an extra Mo atom in hydrogenated amorphous silicon, with 10% H, charge +2, mean over cells' lowest sites | r2SCAN (remark: this method missed its lab check; a learned potential made the glass; charge or spin leaves the guest in some cells) | distance from Mo to its nearest atom: 2.15 Å
Ir in No. 225, Mo on Ir's site at the 1/2⟨110⟩ edge dislocation, 1/2⟨110⟩(111) slip system, dislocation line along ⟨112⟩, one defect every 9.4 Å along the dislocation | PBEsol | distance from Mo to its nearest atom (at the core): 2.58 Å | Löwdin charge of Mo (at the core): 0.18 e | distance of its best site from the core's centre: 1.3 Å | excess Voronoi volume of its best site in the clean core: 5.8 %
Mo atom inserted into amorphous Ta<sub>2</sub>O<sub>5</sub>, charge state q = +2, lowest-energy site per supercell, averaged over supercells | r2SCAN (remark: this method missed its lab check; a learned potential made the glass) | distance from Mo to its nearest atom: 2.08 Å
one extra Mo atom in carbon-doped silicon oxide (SiCOH) with a 1:3 methyl-to-Si ratio, charge state q = +1, lowest-energy site per supercell, averaged over supercells | r2SCAN (remark: this method missed its lab check; the glass is a bond-switching model) | distance from Mo to its nearest atom: 2.24 Å